DFT results

crystal  symmetry  case  functional  remark  result
IrO2  P4_2/mnm, tetragonal  Sb hopping between interstitial positions  r²SCAN  a structure wasn't relaxed in its final electronic state  Bader charge of Sb (at the transition state) 1.78 e; magnetic moment of Sb (at the transition state) 0 μB; relaxation volume (at the transition state) 16.4 Å³; shortest Sb-O distance (at the transition state) 2.19 Å; shortest Sb-Ir distance (at the transition state) 2.49 Å
excess Sb atom in non-crystalline Ti35Al15N50  -  relaxed from the largest voids, mean over sites  r²SCAN  a learned potential made the glass  Bader charge of Sb (at the easiest hop's saddle) -0.61 e; Bader volume of Sb (at the easiest hop's saddle) 28.6 Å³; magnetic moment of Sb (at the easiest hop's saddle) 0 μB; distance from Sb to its nearest atom (at the easiest hop's saddle) 2.22 Å